Calculated properties

| formula | system | functional | remark | frequency of the soft mode polarized along a [cm⁻¹] | frequency of the soft mode polarized along b [cm⁻¹] | c-axis soft-mode frequency [cm⁻¹] | ratio of the soft-mode dielectric strength to the ionic permittivity along a | b-axis soft-mode contribution normalized to the b-axis ionic dielectric constant | fraction of the c-axis ionic permittivity due to the soft mode |
|---|---|---|---|---|---|---|---|---|---|
| anatase TiO2/HfO2 (001) superlattice | layering 5/1 (cation planes), σ = 0, SG C2, ideal anatase cell axes ordered a ≤ b | r2SCAN+rVV10 | this method missed its lab check; functionals disagree on whether it's polar | 30 | 30 | 355 | 0.28 | 0.28 | 0.50 |
| anatase TiO2 co-doped with 1 Er substituting for Ti and 1 interstitial H per 16 formula units | most stable configuration found, fully relaxed, Pm symmetry, ideal anatase axes, a ≤ b | DFT-LDA | the same calculation in r2SCAN+rVV10 missed its lab check | 30 | 108 | 331 | 0.16 | 0.11 | 0.23 |
| Nb-alloyed KTaO3 perovskite with 2 Nb on the Ta sublattice per 8 formula units | monoclinic Cm, one special quasirandom structure, stress-free, pseudocubic axes a ≤ b ≤ c | r2SCAN+rVV10 | this method missed its lab check; functionals disagree on how polar it is; the cell is polar, so this may be a frozen ferroelectric's response; the soft mode is very sensitive to the pseudopotentials | 83 | 83 | 78 | 0.50 | 0.50 | 0.61 |
| perovskite BaTiO3 with 2 Ca for Ba and 2 Hf for Ti in 8 formula units | one quasi-random cell, stress-free, space group Cm, pseudocubic axes a ≤ b ≤ c | r2SCAN+rVV10 | this method missed its lab check; the cell is polar, so this may be a frozen ferroelectric's response | 178 | 178 | 154 | 0.13 | 0.13 | 0.16 |
| anatase polymorph of TiO2 with 1 Y and 1 V incorporated substitutionally at Ti sites for every 16 formula units | most stable configuration found, fully relaxed cell, P1 symmetry, ideal anatase axes with a ≤ b | r2SCAN+rVV10 | this method missed its lab check; the cell is polar, so this may be a frozen ferroelectric's response | 257 | 249 | 313 | 0.23 | 0.40 | 0.14 |
| BaZrO3 (perovskite, 8 f.u.) with 1 Ga-for-Zr and 1 Ta-for-Zr substitutions | most stable configuration found, fully relaxed, P4/m symmetry, pseudocubic a ≤ b ≤ c | DFT-LDA | the same calculation in r2SCAN+rVV10 missed its lab check | 113 | 113 | 127 | 0.14 | 0.14 | 0.53 |
| (001) superlattice composed of the perovskites SrTiO3 and SrZrO3 | stacking 1/3, all stresses relaxed, Pc structure, pc axes, a no longer than b | GGA-PBEsol | the same calculation in r2SCAN+rVV10 missed its lab check; the cell is polar, so this may be a frozen ferroelectric's response; its force constants are noisier than usual; omits the quantum motion that keeps real SrTiO3 non-polar | 141 | 141 | 57 | 0.06 | 0.06 | 0.12 |
| perovskite SrZrO3 with 1 Al for Zr and 1 Ta for Zr in 8 formula units | lowest arrangement found, stress-free, space group P-1, pseudocubic axes a ≤ b ≤ c | r2SCAN+rVV10 | this method missed its lab check | 66 | 66 | 66 | 0.15 | 0.32 | 0.24 |
| rocksalt-structured MgO/ZnO superlattice with (111) interfaces | 2/2 cation-plane sequence, zero-stress R-3m structure, pseudocubic axis convention a ≤ b ≤ c | GGA-PBEsol | the same calculation in r2SCAN+rVV10 missed its lab check | 225 | 225 | 225 | 0.30 | 0.30 | 0.30 |
| (Nd, Al) co-substituted perovskite CaTiO3 (6 Nd on Ca sites and 6 Al on Ti sites per 8 formula units) | 1 SQS cell, unstressed, sp. gr. Pm, apc ≤ bpc ≤ cpc | GGA-PBEsol | the same calculation in r2SCAN+rVV10 missed its lab check | 186 | 169 | 169 | 0.73 | 0.11 | 0.11 |
| (P, N) co-doped rutile TiO2 with 1 P replacing Ti and 1 N replacing O in 16 formula units | most stable configuration found, cell and ions fully relaxed, Cm symmetry, ideal rutile axes (a ≤ b) | r2SCAN+rVV10 | this method missed its lab check; the rutile cell is partly reconstructed; the rutile cell can't hold a distortion that may lower it; the cell is polar, so this may be a frozen ferroelectric's response; undoped rutile TiO2 comes out much too soft | 129 | 129 | 84 | 0.13 | 0.18 | 0.22 |
| a (111) superlattice of perovskite CaTiO3 and CaHfO3 | 1 and 1 cation planes in turn, stress-free, space group P21/c, pseudocubic axes a ≤ b ≤ c | DFT-LDA | the same calculation in r2SCAN+rVV10 missed its lab check | 151 | 188 | 188 | 0.31 | 0.21 | 0.21 |
| (Nd, Al) co-substituted perovskite CaTiO3 (1 Nd on Ca sites and 1 Al on Ti sites per 8 formula units) | stress-free P1 structure, one SQS configuration, axes of the pseudocubic cell with a ≤ b ≤ c | DFT-LDA | the same calculation in r2SCAN+rVV10 missed its lab check; the perovskite cell's tilts and polarity may come from its cation order; the cell is polar, so this may be a frozen ferroelectric's response | 91 | 116 | 91 | 0.15 | 0.39 | 0.10 |
| BaTiO3 (perovskite, 8 f.u.) with 1 Bi-for-Ba and 1 Na-for-Ba substitutions | zero-stress geometry with Cm symmetry, lowest-energy atomic arrangement found, axes chosen so that apc ≤ bpc ≤ cpc | r2SCAN+rVV10 | this method missed its lab check; functionals give different space groups; the cell is polar, so this may be a frozen ferroelectric's response; its force constants are noisier than usual | 47 | 47 | 176 | 0.52 | 0.52 | 0.27 |
| Sn-alloyed BaZrO3 perovskite with 2 Sn on the Zr sublattice per 8 formula units | single SQS, zero stress, space group P4/mmm, pseudocubic axes a ≤ b ≤ c | r2SCAN+rVV10 | this method missed its lab check; its symmetry isn't settled | 118 | 118 | 118 | 0.42 | 0.42 | 0.46 |
| anatase polymorph of TiO2 with 1 Zn and 2 Sb incorporated substitutionally at Ti sites for every 16 formula units | most stable configuration found, fully relaxed cell, C2 symmetry, ideal anatase axes with a ≤ b | DFT-LDA | the same calculation in r2SCAN+rVV10 missed its lab check | 254 | 254 | 320 | 0.20 | 0.20 | 0.11 |
| BaZrO3 (perovskite, 8 f.u.) with 1 N-for-O and 1 F-for-O substitutions | most stable configuration found, relaxed to zero stress, Pmm2, apc ≤ bpc ≤ cpc | DFT-LDA | the same calculation in r2SCAN+rVV10 missed its lab check; its symmetry isn't settled | 113 | 128 | 107 | 0.43 | 0.34 | 0.48 |
| Ruddlesden–Popper (RP) compound Ba4Zr3O10 | (001)-oriented film under 0% biaxial strain, space group Cmce (No. 64), ideal RP cell setting with a ≤ b | GGA-PBEsol | the same calculation in r2SCAN+rVV10 missed its lab check; its symmetry isn't settled; r2SCAN+rVV10 missed a lab check of how strain shifts anatase's soft mode | 95 | 95 | 126 | 0.37 | 0.37 | 0.46 |
| BaZrO3 (perovskite, 8 f.u.) with 1 Ga-for-Zr and 1 Nb-for-Zr substitutions | most stable configuration found, fully relaxed, C2/m symmetry, pseudocubic a ≤ b ≤ c | r2SCAN+rVV10 | this method missed its lab check; its symmetry isn't settled; its force constants are noisier than usual | 110 | 110 | 62 | 0.22 | 0.22 | 0.36 |
| anatase polymorph of TiO2 with 1 In and 1 V incorporated substitutionally at Ti sites for every 16 formula units | most stable configuration found, fully relaxed cell, P1 symmetry, ideal anatase axes with a ≤ b | DFT-LDA | the same calculation in r2SCAN+rVV10 missed its lab check; the cell is polar, so this may be a frozen ferroelectric's response | 86 | 253 | 332 | 0.18 | 0.27 | 0.16 |